DFT results

Within DFT (r2SCAN), magnesium on the silicon sublattice at the Si-core 30° Shockley partial dislocation in SiC in F-43m (Burgers vector 1/6⟨112⟩, line along ⟨110⟩, glide plane (111), core structure: glide set, with its core atoms paired along the line, one defect per 12.3 Å of line) (remark: not checked against measurements) is found to have a transition level above the bulk valence band (0/-2, at the core) of 1.63 eV, a transition level above the bulk valence band (+1/0, in the bulk) of 0.21 eV, a transition level above the bulk valence band (0/-1, in the bulk) of 0.53 eV and a transition level above the bulk valence band (-1/-2, in the bulk) of 1.00 eV.